First-principles data

Compound & Symmetry & Case & Theory & Remark & Result \\
\hline
Mg$_2$Pt & I4/mcm, no. 140 & (101) surface plane, film 10.5 angstroms in thickness & rMS-RPBEl & - & work function 3.74 eV \\
LaIrAl$_6$ & P4/mmm, no. 123 & neutral v$_{\mathrm{Ir}}$ center, 32-atom host supercell, chemical potentials taken from the elemental phases & r2SCAN+SOC & - & defect formation energy 3.73 eV \\
Ni2B & I4/mcm & Al substituting for B, 12.5% Al & HSE06 hybrid DFT & - & density of states within about 0.4 eV of the Fermi level 0.382 states/eV per atom \\
Pd$_3$AgCu$_2$ & P4/mmm, no. 123 & neutral v$_{\mathrm{Ag}}$ center, 24-atom host supercell, chemical potentials taken from the elemental phases & HSE06 hybrid DFT & doubtful: it includes the strain energy of another functional's geometry & defect formation energy 1.65 eV \\
Zr$_2$N$_2$Te & P$\bar{3}$m1, no. 164 & neutral v$_{\mathrm{Te}}$ center, 30 atoms per supercell & DFT (PBEsol) & - & density of states within about 0.4 eV of the Fermi level 0.207 states/eV per atom \\
Zr5Ru4Cu & P4/mmm & (110) surface, 9.1 Å film & DFT (PBEsol) & - & work function 4.23 eV \\
TiNi$_3$Al$_4$ & I4/mmm, no. 139 & - & SevenNet-0 (machine-learned potential) & - & energy of formation -0.58 eV per atom \\
IrPd$_3$Ni$_4$Si$_8$ & Cm, no. 8 & - & DFT (PBEsol) & - & density of states within about 0.4 eV of the Fermi level 0.291 states/eV per atom \\